Simulation summary

surface reaction N2H4(ads) → NH2NH(ads) + H(ads) on Ru(0001) precovered with 1.9 ethylcyclopentadienyl groups per nm², 1.59 nm² cell by RPBE//rev-vdW-DF2 (remark: not checked against measurements) → reaction energy (each species adsorbed separately) -0.98 eV
pristine GaN(10-10), etch step *GaF + HF(g) → *GaF-F + H (on 1 N) (HF splitting its H-F bond; once the site has reacted with 1 HF), 0.99 nm² cell by HSE06-D3(BJ)//r2SCAN+rVV10 (remark: not checked against measurements; other bonds change too) → reaction energy (from the separated reactants to the product) -2.19 eV
clean Pt(111), reaction Hf(NMe2)4 → C8H23HfN4* + H* (by C-H scission; Hf(NMe2)4 = tetrakis(dimethylamido)hafnium) at a full inhibitor layer of 3-hexyne (bound by hexyne → C6H9* + ½ H2; 3.0 per nm²), 1.67 nm² cell by optB88-vdW//r2SCAN+rVV10 (remark: not checked against measurements; a product has no bond to the surface, and might desorb) → reaction energy (from the separated reactants to the adsorbed products) 0.19 eV
elementary step CH2CHC(O)CHCC* + O* → CHCHC(O)CHCC* + OH* on Rh(211) by optB88-vdW//rev-vdW-DF2 (remark: not checked against measurements) → reaction energy (each species adsorbed separately) 0.00 eV